Simulation summary

MgAuCu2 [I4/mmm], Pd substituting for Au, 20% Pd; r2SCAN meta-GGA; electronic DOS in a window of about ±0.4 eV centered on the Fermi energy: 0.289 states/eV per atom